1. Hg4MgSTe4 (Imm2): optB86b-vdW (remark: doubtful: it includes the strain energy of another functional's geometry) ΔH_f -0.28 eV per atom
2. potassium hexabromohafnate (K2HfBr6) (C2/m): PBEsol static relative permittivity 9.3
3. Cu2ZnCdV2O8 (C2/m): LDA V/N 11.2 Å³ per atom
4. RuCo2Si2 (I4/mmm): r2SCAN+SOC electronic density of states near the Fermi level (within about 0.2 eV) 1.138 states/eV per atom